Computed values

Within ωB97M-V/SMD//B3LYP-D4, the aqueous cleavage of the Al-O bond of Al(OH)2(H2O)-OSi(OH)3 (a cluster model of a silicate of Al) by H3PO4 (3 further explicit waters, etchant at 1 mol/L, a path on which the metal first binds the new group) (remark: this method missed its lab check; the metal has fewer neighbors than in many solids, so may react far more easily than its film; the metal may hold too few waters; ωB97M-V's barriers on metals are below measured ones; forms with a further bridge, which can be much lower, were left out) is found to have a maximum Gibbs energy rise from the reactants or any minimum to a later transition state at 25 °C of 45.9 kJ mol⁻¹ and a common logarithm of the transition-state theory (TST) rate per bond per second in 1 molar etchant at 25 °C of 4.8.
Within DFT-HSE06, Mg on Si's site next to P on C's site in 4H-SiC in P63mc (on the quasi-cubic site of C and the quasi-cubic site of Si, net spin 3 μB at charge +2 and 2 μB at charge +1) (remark: the spin is unsure; such values missed their lab check) is found to have a Franck–Condon energy E_FC in final charge state +2, from the ground-state geometry of initial charge state +1 of 0.35 eV, a dimensionless Huang–Rhys coupling constant S for the defect relaxing in charge state +2 from its charge +1 geometry of 5.7, an effective phonon energy at charge +2, +2/+1 configuration coordinate of 53 meV, a Franck–Condon energy E_FC in final charge state +1, from the ground-state geometry of initial charge state +2 of 0.39 eV, a dimensionless Huang–Rhys coupling constant S for the defect relaxing in charge state +1 from its charge +2 geometry of 6.0 and an effective phonon energy at charge +1, +2/+1 configuration coordinate of 57 meV.
Within r2SCAN+rVV10, HBr-covered GaN(101̄0) (1.0 HBr/nm², initially bare) (surface area of 0.99 nm² per cell) is found to have a pre-modification mean Bader charge of surface N that becomes bonded to 1 added H of -1.59 e, a Q_Bader (mean, after modification) of surface N bonded to 1 added H of -1.49 e, an initial mean bond distance to back-bonded Ga neighbours, intact bonds, for surface N that takes up 1 added H of 1.858 Å and an avg. N-Ga back bond length, modified surface, intact bonds, surface N with 1 added H of 1.941 Å.
Within HSE06 on r2SCAN geometries, a Zn atom (bonded to 4 O; 3.07 Å from the defect) at an O vacancy holding one H (charge +1; as H on metal; the missing O was bonded to 1 Ga and 3 Zn; nearest metals Ga at 1.8 Å, Zn at 2.0 Å, Zn at 2.3 Å, Zn at 3.1 Å and Ga at 3.4 Å) in a-GaZnO (Ga:Zn = 1:2) (remark: such values missed their lab check; a learned potential made the glass; includes a lasting rearrangement of the glass) is found to have a ⁶⁷Zn quadrupolar coupling constant C_Q of 11.9 MHz.
Within DFT-r2SCAN, an extra Sn atom in amorphous Si2N2O (charge 0, mean over cells' lowest sites) (remark: a learned potential made the glass; the guest binds to a flaw of the glass in some cells) is found to have a N↑ − N↓ of 0.0 Bohr magnetons.
Fe at the coincidence-site-lattice interface Ru(0001)/β-Si₃N₄(0001) (one impurity atom per 1.58 nm², near-coincidence match of 25:3 surface cells, in-plane rotation 30°, misfit accommodated by straining Si₃N₄ 2.6% and 2.6%) was studied in DFT-PBEsol (remark: the same calculation in r2SCAN missed its lab check; an idealized interface, with no sites tried inside the Si3N4; the fracture surfaces are metastable), where its Rice-Wang ΔW_sep per solute, solute retained on the cleaved Ru surface (< 0 embrittling) equals 0.12 eV.
An O atom (bonded to 2 In and 1 Zn; 2.71 Å from the defect) at an O vacancy holding one H (charge -1; as H on metal; the missing O was bonded to 3 In and 1 Zn; nearest metals In at 2.1 Å, In at 2.1 Å, Zn at 2.2 Å, In at 2.6 Å and Zn at 3.7 Å) in a-In–Ga–Zn–O with cation ratio In:Ga:Zn = 10:1:1 was studied in DFT-r2SCAN (remark: such values missed their lab check; a learned potential made the glass; it may ionize in a larger cell; metals trap two of the electrons, and in HSE06 such forms are almost never as stable as charge +1), where its nuclear quadrupole coupling constant C_Q of ¹⁷O equals 4.18 MHz and its EFG asymmetry parameter η equals 0.18.
Within r2SCAN-D4//ωB97X-D3(BJ), the gas-phase ion-pair formation e⁻ + SiF(NMe2) → SiF⁻ + NMe2⁺ (rearranged) + e⁻ (remark: not checked against measurements) is found to have a minimum energy thermochemically required for the reaction at 0 K of 8.93 eV.
The reaction Si-O + CH3OH → Si-OCH3 + H-O of one molecule with one Si-O bond in phosphorus-doped oxide (PSG) with 1 P per 8 Si (Si₃₂P₄O₇₄ cell) (scissile bond 1.63 Å, one site picked for a low-lying TS, Si reaction center bound to 4 O, departing O bound to 1 P and 1 Si at 155° from the scissile bond) was studied in r2SCAN+rVV10 (remark: the glass is a bond-switching model; rough, as the saddle's unstable mode wasn't resolved), where its ΔE_ZPE at the TS (vs. free gas + empty glass) equals 0.07 eV.
Within one-shot HSE06 on r2SCAN+rVV10 orbitals and geometries, an unsupported 6-cation-layer (100) slab cleaved from ferroelectric o-ZrO₂ (Pca21) (clean 1×2 slab, polar direction c, 1 V_O and 1 substitutional Zn on Zr sites per 51 Å² cell, dopants in cation layer 2 (surface = 1)) (remark: not checked against measurements; the k-mesh can miss a band edge) is found to have an ionisation potential of the dopant-side surface of 8.56 eV, a far-side ionization potential (IP) of 8.36 eV, an E_EA at the dopant-side face of 3.34 eV, an electron affinity χ on the far side of the film of 3.14 eV and a computed band gap (counting any surface states) of 5.22 eV.
gaseous WCl2Br (name: bromodichlorotungsten) was studied in binary-encounter-Bethe (BEB) theory on G0W0 levels//ωB97X-D3(BJ) (remark: not checked against measurements), where its rate coefficient for ionization by electron impact (Maxwell–Boltzmann distribution, k_BT_e = 2 eV) equals 5.8e-16 m³/s, its rate coefficient for ionization by electron impact (Maxwell–Boltzmann distribution, k_BT_e = 3 eV) equals 4.4e-15 m³/s, its rate coefficient for ionization by electron impact (Maxwell–Boltzmann distribution, k_BT_e = 5 eV) equals 2.7e-14 m³/s and its rate coefficient for ionization by electron impact (Maxwell–Boltzmann distribution, k_BT_e = 10 eV) equals 1.3e-13 m³/s.
An O atom (bonded to 3 In at 2.03 to 2.08 Å) in a-InZnO (In:Zn = 5:1) (defect-free, melt-quenched sample 3) was studied in HSE06 on r2SCAN geometries (remark: such values missed their lab check; a learned potential made the glass), where its nuclear quadrupole coupling constant C_Q of ¹⁷O equals 5.75 MHz.